Formula	System	Method	Remark	Result
first intermediate in the aqueous cleavage of the Ga-O bond of Ga(OH)2(H2O)-OSi(OH)3 (a cluster model of a silicate of Ga) by F⁻	3 further explicit waters, etchant at 1 mol/L, a path on which the metal first binds the new group; at this point: with the bond whole and a new group other than water on the metal	B3LYP-D4/C-PCM	-	gallium–oxygen separation along the bond to the leaving group 1.836 Å; length of the new Ga-F bond 1.832 Å; angle of the new bond relative to the bond to the leaving group 107 degrees
the second transition state in the aqueous cleavage of the Ga-O bond of Ga(OH)2(H2O)-OIn(OH)2(H2O) (a cluster model of an oxide of In, Ga, Zn or Sn, such as IGZO or ITO) by HF	3 further explicit waters, etchant at 1 mol/L, a path on which the metal first binds the new group; at this point: Ga-O breaks	B3LYP-D4/C-PCM	-	gallium–oxygen separation along the bond to the leaving group 2.978 Å; imaginary frequency magnitude 62 cm-1
transition state in the aqueous cleavage of the Ga-O bond of Ga(OH)2(H2O)-OZn(OH)(H2O)2 (a cluster model of an oxide of In, Ga, Zn or Sn, such as IGZO or ITO) by water	3 further explicit waters, in pure water, hydrolysis; at this point: Ga-O breaks	B3LYP-D4/C-PCM	-	gallium–oxygen separation along the bond to the leaving group 2.646 Å; imaginary frequency magnitude 104 cm-1
transition state 2 of the aqueous-phase GaF2(H2O)-OGa(OH)2(H2O) + H3PO4 reaction (Ga–O scission, cluster model of Ga2O3)	3 further explicit waters, etchant at 1 mol/L, a path on which the metal first binds the new group; at this point: 3 H transfers	B3LYP-D4/C-PCM	-	gallium–oxygen separation along the bond to the leaving group 1.998 Å; imaginary frequency magnitude 648 cm-1
first transition state in the aqueous cleavage of the Ga-O bond of [Ga(OH)3-OSi(OH)3]⁻ (a cluster model of a silicate of Ga) by F⁻	3 further explicit waters, etchant at 1 mol/L, a path on which the metal first binds the new group; at this point: Ga-F forms	B3LYP-D4/C-PCM	continuum solvation is poor at so high a charge	gallium–oxygen separation along the bond to the leaving group 1.883 Å; imaginary frequency magnitude 62 cm-1; forming Ga–F bond distance 2.301 Å; bond angle between the attacking and departing groups 86 degrees
transition state in the aqueous cleavage of the Ga-O bond of GaF2(H2O)-OGa(OH)2(H2O) (a cluster model of Ga2O3) by OH⁻	3 further explicit waters, etchant at 1 mol/L, hydrolysis; at this point: Ga-O breaks	B3LYP-D4/C-PCM	-	gallium–oxygen separation along the bond to the leaving group 2.749 Å; imaginary frequency magnitude 49 cm-1
intermediate in the aqueous cleavage of the Ga-O bond of GaF2(H2O)-OGa(OH)2(H2O) (a cluster model of Ga2O3) by H2O2 (keeping its O-O bond)	3 further explicit waters, etchant at 1 mol/L, a path on which the metal first binds the new group; at this point: with the bond whole and a new group other than water on the metal	B3LYP-D4/C-PCM	-	gallium–oxygen separation along the bond to the leaving group 1.985 Å
second transition state in the aqueous cleavage of the Ga-O bond of Ga(OH)2(H2O)-OSn(OH)3 (a cluster model of an oxide of In, Ga, Zn or Sn, such as IGZO or ITO) by F⁻	3 further explicit waters, etchant at 1 mol/L, a path on which the metal first binds the new group; at this point: Ga-O breaks	B3LYP-D4/C-PCM	-	gallium–oxygen separation along the bond to the leaving group 3.009 Å; imaginary frequency magnitude 35 cm-1